According to r2SCAN+U, CuOsF7 (No. 74) has a magnetization M of 0.00 μ_B/atom. At the r2SCAN + spin-orbit coupling level, K2ScGaF6 (No. 225) shows a spin-orbit-induced spin splitting in the valence band of 0.00 meV, a k-linear spin-splitting coefficient of the valence band of 0.00 eV Å, a SOC-induced conduction-band spin splitting of 0.00 meV and a k-linear conduction-band spin-splitting coefficient of 0.00 eV Å. According to DFT (r2SCAN), Ag2AuZn5 (I4/mmm) has a formation energy from the elements of -0.09 eV/atom. At the r2SCAN+rVV10 level, C14H13CuN3OS (No. 2) shows a m_h* (13° from b*) of 2.2 m_0, an effective hole mass along a direction tilted 13° from the c axis of 4.3 m_0 and a hole effective mass along a* of 45 m_0. At the r2SCAN+rVV10 level, BaCu2P2Se6 (No. 2) shows an average QTAIM atomic volume of Ba of 29.4 Å³, an average QTAIM atomic volume of Cu of 14.8 Å³, an average QTAIM atomic volume of P of 15.0 Å³ and an average QTAIM atomic volume of Se of 31.9 Å³. According to r2SCAN+U, BaNdFe2O5 (No. 51) has a shear modulus of 60.5 GPa, a modulus of elasticity of 158 GPa, a lateral contraction ratio ν of 0.31, a mass density of 6.43 g/cm³, a bulk modulus of elasticity of 133 GPa and a Ranganathan–Ostoja-Starzewski anisotropy index of 0.83. According to DFT (r2SCAN), Nb6MoIr (Amm2) has an ε″ (interband, 3 eV) of 19 and an ε″ (interband, 5 eV) of 17. At the DFT (r2SCAN) level, Sc2Pd4ZnSn (R-3m) shows a second-order elastic constant C11 of 211 GPa, a second-order elastic constant C12 of 106 GPa, a second-order elastic constant C13 of 93.7 GPa, a second-order elastic constant C33 of 217 GPa, a second-order elastic constant C44 of 31.1 GPa and a second-order elastic constant C14 of -21.1 GPa.